First-principles data

r2SCAN meta-GGA run on HfPb₃O₈ (P-42₁m) finished: shear modulus = 66 GPa, Young's modulus = 176 GPa
r2SCAN meta-GGA run on Pa3Si (I4/mmm) finished: shear modulus = 75 GPa, Young's modulus = 184 GPa
r2SCAN+rVV10 run on laitakarite (Bi₄Se₃) (R-3m) finished: shear modulus = 20 GPa, Young's modulus = 51 GPa
r2SCAN+U run on VCuO₂ (C2/m) finished: shear modulus = 51 GPa, Young's modulus = 138 GPa
r2SCAN meta-GGA run on ZrAgRbSeS₂ (Cmcm) finished: shear modulus = 20 GPa, Young's modulus = 50 GPa
r2SCAN meta-GGA run on AlCu₂Li₂ (R-3m) finished: shear modulus = 33 GPa, Young's modulus = 85 GPa
r2SCAN meta-GGA run on TiO₂ (P-1) finished: shear modulus = 48 GPa, Young's modulus = 122 GPa; vs observed: TiO2 (phase not stated): Young's modulus = 285 GPa (ceramic); TiO2 (rutile, P42/mnm): shear modulus = 109.48 GPa (single crystal, 298 K, Hill average from single-crystal constants, Brillouin scattering)
r2SCAN meta-GGA run on In₂₀Au₅Rh₅LiNa (Cm) finished: shear modulus = 29 GPa, Young's modulus = 78 GPa
r2SCAN+rVV10 run on Ca₄LiNaRb₂I₁₂ (P2₁/c) finished: shear modulus = 8 GPa, Young's modulus = 21 GPa
r2SCAN meta-GGA run on Mg2TiGeO6 (R3) finished: shear modulus = 97 GPa, Young's modulus = 247 GPa
r2SCAN+rVV10 run on RhLi₄H₅ (I4/m) finished: shear modulus = 40 GPa, Young's modulus = 95 GPa
r2SCAN meta-GGA run on Li2Ba6NF11 (P-3m1) finished: shear modulus = 19 GPa, Young's modulus = 50 GPa
r2SCAN meta-GGA run on W5Si6 (I4/mmm) finished: shear modulus = 184 GPa, Young's modulus = 443 GPa
r2SCAN meta-GGA run on Pd₄CsTe₂ (Cmmm) finished: shear modulus = 16 GPa, Young's modulus = 41 GPa
r2SCAN meta-GGA run on TcMo₂NbIn₁₇O₃₆ (P1) finished: shear modulus = 65 GPa, Young's modulus = 173 GPa
r2SCAN+rVV10 run on Ta12W4InSe7 (P4mm) finished: shear modulus = 68 GPa, Young's modulus = 169 GPa
r2SCAN+rVV10 run on RbSc7Ta2B16O2 (R-3m) finished: shear modulus = 169 GPa, Young's modulus = 395 GPa
r2SCAN meta-GGA run on Zn₂PtNi₅ (I4/mmm) finished: shear modulus = 78 GPa, Young's modulus = 207 GPa
r2SCAN+rVV10 run on ZnCdP₄ (P4₁) finished: shear modulus = 37 GPa, Young's modulus = 94 GPa
r2SCAN meta-GGA run on BaIrIn4 (Pmma) finished: shear modulus = 32 GPa, Young's modulus = 81 GPa
r2SCAN meta-GGA run on Mn₂Nb₃Si₃ (Cmcm) finished: shear modulus = 104 GPa, Young's modulus = 259 GPa
DFT (PBEsol) run on Pd₃MgTe₄ (P-3m1) finished: shear modulus = 19 GPa, Young's modulus = 53 GPa
r2SCAN meta-GGA run on SrCaAlTaO6 (F-43m) finished: shear modulus = 117 GPa, Young's modulus = 291 GPa
r2SCAN meta-GGA run on Ga₂BaSe₃S (Ama2) finished: shear modulus = 18 GPa, Young's modulus = 45 GPa